Calculated properties

Ni₃Lu on top of amorphous HfO₂ by DFT-r2SCAN (remark: a learned potential made the glass; this method failed a lab check: effective work function on HfO₂) => gate electrode EWF 3.759 eV